Calculated properties

Compound & Space group & Case & Method & Remark & Result \\
\hline
SrAu$_{2}$P (strontium gold phosphide) & I$\bar{4}$m2 & - & r2SCAN meta-GGA & - & Au quadrupolar coupling constant C$_{Q}$ (absolute value) 608 MHz; highest nuclear quadrupole resonance frequency of gold 319 MHz \\
CuTe on SiGe(001) & - & - & r2SCAN with HSE06 band edges & this method failed its lab check & barrier height Φ$_{Bn}$ 0.30 eV; barrier height Φ$_{Bp}$ 0.74 eV \\
BaAl$_{2}$O$_{4}$ (0001)/Bi$_{2}$Te$_{3}$ (0001) heterojunction & - & - & r2SCAN+rVV10 with HSE06 band edges & - & valence-band offset (film minus the substrate) -1.44 eV; conduction-band offset (film minus the substrate) 4.11 eV \\
Hg(ClO$_{3}$)(OH) & Pbcm & - & r2SCAN+rVV10 & - & V$_{zz}$(Hg) -51.3 ×10²¹ V/m²; EFG asymmetry parameter η at the Hg site 0.21; Hg quadrupolar coupling constant C$_{Q}$ (absolute value) 480 MHz; highest nuclear quadrupole resonance frequency of mercury 242 MHz \\
MgAu$_{2}$Bi intermetallic & P4/mmm & Au-197 Moessbauer spectrometry & r2SCAN meta-GGA & - & QS(Au) -1.44 mm/s; V$_{zz}$(Au) -13.6 ×10²¹ V/m²; EFG asymmetry parameter η at the Au site 0.00 \\
gunningite (ZnSO$_{4}$·H$_{2}$O) & - & for T = 300 K & r2SCAN meta-GGA & - & frequency below which phonons contribute 90% of κ$_{L}$ in 100 nm grains 223 cm⁻¹ \\
Zr2AuZn2 & P4/mbm & 197Au Mössbauer spectrum & r2SCAN meta-GGA & - & QS(Au) 1.70 mm/s; V$_{zz}$(Au) 16.0 ×10²¹ V/m²; EFG asymmetry parameter η at the Au site 0.00 \\
BiScSe3 & R3m & - & HSE06 with spin–orbit coupling & - & Seebeck coefficient S (undoped, DOS scattering, 900 K) 17 μV K⁻¹ \\
Sc$_{2}$Co$_{3}$Ni intermetallic & R$\bar{3}$m & - & r2SCAN with spin–orbit coupling & - & magnetic anisotropy constant K 0.13 MJ/m³; magnetocrystalline anisotropy (MCA) 0.022 meV per magnetic atom; anisotropy field 0.73 T; magnetic hardness parameter κ 0.90; theoretical maximum energy product 39 kJ/m³ \\
AuZn13 & C2/m & - & r2SCAN meta-GGA & - & V$_{zz}$(Au) -3.46 ×10²¹ V/m²; EFG asymmetry parameter η at the Au site 0.30; Au quadrupolar coupling constant C$_{Q}$ (absolute value) 45.7 MHz; highest nuclear quadrupole resonance frequency of gold 23.2 MHz \\
K$_{5}$UO$_{6}$ (potassium uranium oxide) & C2/m & - & r2SCAN meta-GGA & - & hole effective mass m$_{h}$* at 6° from the (001) normal 22 m₀; b-axis hole effective mass 28 m₀ \\
Bi$_{2}$Ge$_{2}$Se$_{5}$ & P$\bar{3}$m1 & conduction electrons & r2SCAN with spin–orbit coupling & The undoped crystal's own electrons and holes change the coefficient by 10 μV/K or more up to 10¹⁹ per cm³ at 600 K and up to 10²⁰ at 900 K, and the second set's often at heavier doping and lower temperature too. Those values, of which some even have their sign reversed, hang on the gap, and on giving electrons and holes the same relaxation time. r2SCAN usually makes a gap too narrow. HSE06 gives these bands a gap of 0.39 eV & thermopower at 900 K for a doping level of 1e+19 cm⁻³ -5 μV K⁻¹ \\